Computed values

TiRu2RhAl2 (space group Cmmm); LDA; theoretical band gap 0.00 eV
Li₃AgCl₄ (space group R3m), -1% isotropic strain within the (0001) plane; PBEsol; theoretical band gap 2.64 eV